Q: What does DFT (LDA) give for a neutral Cl vacancy defect (VCl) in yttrium oxychloride (No. 129) (24-atom supercell)?
A: The net spin moment of the cell is 1 μB and the largest spin moment on one atom is 0.068 μB.

Q: What does PBE+D3(BJ) give for Bi5SbTe9 (Cm)?
A: The calculated smallest direct gap is 0.199 eV.

Q: What does DFT (r2SCAN) give for a neutral Te self-interstitial (Te_i) in BaZrTe6 (No. 38) (supercell size: 32 atoms, reference: pure elements) (remark: doubtful: it includes the strain energy of another functional's geometry)?
A: The formation energy is 1.99 eV.

Q: What does DFT-PBEsol give for LiSrSb(010) surface (No. 62) (slab thickness = 9.5 Å)?
A: The ionization potential is 3.05 eV.

Q: What does DFT (LDA) give for NbW2MoSe8 (No. 187)?
A: The density of states within about 0.4 eV of the Fermi level is 0.236 states/eV per atom.

Q: What does DFT-PBEsol give for RbFe2As2(101) surface (No. 139) (slab thickness = 3.6 Å)?
A: The density of states within about 0.2 eV of the Fermi level is 0.648 states/eV per atom and the largest spin moment on one atom is 2.111 μB.

Task: estimate the PW91 result for NiSi2 (Fm-3m).
Answer: density of states within about 0.2 eV of the Fermi level 0.290 states/eV per atom and mean Fermi velocity 6.593 10⁵ m/s

Task: estimate the DFT-PBEsol result for Al2GaAs3(100) surface (No. 119) (slab thickness = 8.0 Å).
Answer: ionization potential 5.26 eV

Q: What does HSE06@PBE give for the (10-10) surface of Ga3Al3As2PSb3 (P31m) (12.5 Å film)?
A: The ionization potential is 4.99 eV.

Task: estimate the DFT-PBEsol result for a (100) film of nickel germanide (~8 Å thick).
Answer: lattice constant a 3.430 Å, lattice constant b 5.745 Å, mean distance to the nearest neighbour 2.349 Å and height between the outermost atoms 7.211 Å

Q: What does PET-MAD-S 1.6 (machine-learned potential) give for Al3GaP4 (No. 215)?
A: The longitudinal speed of sound in a polycrystal is 7.176 km/s, the transverse speed of sound in a polycrystal is 4.146 km/s and the elastic Debye temperature is 501.0 K.

Q: What does PBE+D3(BJ) give for substitutional Al on the vanadium site (Al_V) in TiVS4 (No. 164) (doped at 1 in 4, biaxially strained by -2.4% in the (0001) plane)?
A: The lattice constant a is 3.181 Å, the lattice constant c is 11.30 Å, the mean distance from the doped site to its 6 nearest neighbours is 2.346 Å and the change in volume per atom is 0.512 %.

Q: What does DFT-PBE give for YInAl2O6 (No. 44)?
A: The density is 5.666 g/cm³, the mean distance to the nearest neighbour is 1.963 Å, the lattice constant a is 5.287 Å, the lattice constant b is 7.555 Å, the lattice constant c is 5.189 Å and the mean distance from Y to its 5 nearest neighbours is 2.307 Å.

Q: What does DFT (r2SCAN) give for MgCdZn2O4 (Amm2)?
A: The calculated band gap is 1.17 eV.

Task: estimate the DFT-PBEsol result for D022 tantalum trialuminide(100) surface (No. 139) (slab thickness = 7.7 Å).
Answer: density of states within about 0.2 eV of the Fermi level 0.514 states/eV per atom

Q: What does DFT-PBEsol give for LuIn3(111) surface (No. 221) (slab thickness = 5.2 Å)?
A: The work function is 3.72 eV.

Q: What does DFT-PBEsol give for a (10-10) film of Ta2NbP3 (thickness ≈ 10 Å, indexed as {11-20} in the underlying hexagonal cell, W substituted for the outermost Ta)?
A: The density of states within about 0.2 eV of the Fermi level is 0.638 states/eV per atom.

Task: estimate the DFT-PBEsol result for a sheet of In6TeSe3S2 (remark: doubtful).
Answer: electron affinity 4.48 eV

Task: estimate the DFT-PBEsol result for BaSrHfTiO6 (No. 82) (remark: doubtful: the cell and its end members may not have kept one structure).
Answer: energy of mixing from BaSrHf2O6 and BaSrTi2O6 in the I-42m structure 6.038 meV/atom

Task: estimate the DFT-PBEsol result for substitutional O on the N site (ON) in molybdenum mononitride (No. 194) (1-in-16 replacement).
Answer: substitution energy -0.31 eV

Q: What does MACE-MPA-0 (machine-learned potential) give for corundum-type indium oxide?
A: The formation energy is -1.72 eV/atom.
In the lab, it shows a formation enthalpy of -925.92 kJ/mol (α, 298 K).

Q: What does r²SCAN+D3(BJ) give for a neutral S vacancy defect (VS) (next to 2 Mo and 1 Ti) in TiMo2TaS8 (No. 25) (24-atom supercell)?
A: The mean outward shift of the defect site's first shell of neighbours is 0.161 Å and the largest shift of a host atom is 0.487 Å.

Q: What does DFT-PBE give for Na3Li3Bi2(11-20) surface (No. 187) (slab thickness = 13.0 Å)?
A: The calculated band gap is 0.19 eV.

Task: estimate the MACE-MPA-0 (machine-learned potential) result for substitutional Sn on the Sb site (SnSb) in In2PSb (No. 160) (1-in-7 replacement).
Answer: substitution energy 0.42 eV

Task: estimate the PET-OMat-S (machine-learned potential) result for In3Sb2P (No. 119).
Answer: shear modulus (Hill average) 22.22 GPa, Young's modulus (Hill average) 56.78 GPa, elastic constant C11 78.68 GPa, elastic constant C12 17.75 GPa, elastic constant C13 31.96 GPa and elastic constant C33 61.86 GPa

Q: What does hybrid DFT (HSE06) give for a neutral Ga-on-Al antisite defect (GaAl) (site 2 of 2) in GaAlAs2 (No. 1) (36-atom supercell)?
A: The calculated widest gap near the Fermi level is 1.747 eV and the calculated gap between filled and empty levels is 1.747 eV.

Q: What does PBE+D3(BJ) give for substitutional B on the C site (BC) in silicon carbide (No. 12) (1-in-14 replacement)?
A: The lattice constant a is 3.716 Å, the lattice constant b is 9.766 Å, the lattice constant c is 3.160 Å, the mean distance from the doped site to its nearest neighbour is 1.473 Å and the change in volume per atom is -0.019 %.

Q: What does DFT-PBEsol give for Fe4Ni(100) surface (No. 12) (slab thickness = 5.7 Å)?
A: The mean distance to the nearest neighbour is 2.372 Å, the distance between the film's outermost nuclei is 4.667 Å and the shortest distance between two atoms is 2.334 Å.

Task: estimate the SCAN result for a (11-20) film of InGaN2 (roughly 8 angstroms thick, using the ordered phase's crystallographic axes, outermost indium atoms replaced by antimony).
Answer: calculated band gap 1.58 eV

Q: What does DFT (r2SCAN) give for a neutral Te vacancy defect (VTe) (6-fold site) in a sheet of GeIn2Te4 (28-atom supercell) (remark: doubtful)?
A: The work function is 4.92 eV.

Q: What does DFT-PBE give for corundum-type gallium oxide(0001) surface (slab thickness = 4.5 Å)?
A: The electron affinity is 3.96 eV.
In the lab, Ga2O3 (C2/m) shows an electron affinity of 4 eV.

Q: What does mBJ give for a neutral O self-interstitial (O_i) in hafnium silicate (No. 65) (24-atom supercell)?
A: The calculated widest gap near the Fermi level is 3.722 eV and the calculated gap between filled and empty levels is 3.722 eV.
When undoped HfSiO4 (amorphous) is measured, the band gap is 6.0 eV.